First-principles data

Formula	Functional	Nb–I internuclear separation for the new bond in the first-listed product [Å]	BO_Mayer(Nb–I) of the new bond in product 1	net atomic charge of Nb in the first product by Hirshfeld partitioning [e]	new H–Cl bond length in the second product [Å]	Mayer bond order (MBO) of the newly formed H–Cl bond in the second product
gas-phase proton-transfer reaction NbCl5 + HI → NbCl4I + HCl	ωB97X-D3(BJ)	2.60	1.27	0.68	1.28	0.99